DFT results

AuMg$_2$Ge (P4/mmm) | r²SCAN | K$_0$ 72 GPa
Ce9YO20 (P-1) | r²SCAN | ω$_p$ 1.16 eV | √⟨v_F²⟩ 1.07 ×10⁵ m/s | bulk resistivity × electron mean free path 41.0 ×10⁻¹⁶ Ω m² | minimum unscreened plasma frequency 1.10 eV | ω$_p$,max 1.24 eV | figure of merit ρλ along the optimal transport axis 35.4 ×10⁻¹⁶ Ω m²
CrB-type YGe (Cmcm) | r²SCAN (remark: metallic, and in good metals electrons carry most of the heat) | Wiedemann–Franz electronic thermal conductivity at 300 K 26 W/(m·K) | ratio of bulk to shear moduli (K/G) 1.43 | longitudinal wave speed c$_L$ 5.28 km s⁻¹ | v$_t$ 3.18 km s⁻¹ | average sound velocity 3.52 km s⁻¹ | Θ$_D$ 370 K | minimum lattice thermal conductivity 0.81 W/(m·K)
ZrRuAl2 (P4/mmm) | r²SCAN | interband part of Im ε(ω) at a photon energy of 0.5 eV 30 | interband part of Im ε(ω) at a photon energy of 0.75 eV 19 | interband part of Im ε(ω) at a photon energy of 1 eV 13 | interband part of Im ε(ω) at a photon energy of 1.25 eV 16 | interband part of Im ε(ω) at a photon energy of 1.5 eV 15 | interband part of Im ε(ω) at a photon energy of 2 eV 9.7
Ru$_2$In$_2$O$_7$ (Fd$\bar{3}$m) | r²SCAN | modulus of elasticity in shear 91.2 GPa | elastic modulus (E) 239 GPa | Poisson's ratio σ 0.31 | calculated density 7.25 g cm⁻³ | bulk modulus of elasticity 211 GPa | universal anisotropic index 0.10
UY$_3$Cs$_4$Te$_8$ (R$\bar{3}$m) | r²SCAN+rVV10 | magnetic moment on the uranium atom 2.81 Bohr magnetons
C$_{14}$H$_{11}$F$_6$N$_2$OP (P$\bar{1}$) | r²SCAN+rVV10 | hole mass 10° off the a-axis 1.6 m₀ | valence-band hole effective mass at an angle of 10° to the reciprocal axis c* 7.7 m₀ | hole effective mass m$_h$* at 14° from the b* axis 36 m₀
OsAg$_3$I$_2$Br$_6$ (C2/m) | r²SCAN+rVV10 | electronic density of states at the Fermi level N(E$_F$) 0.20 per eV per atom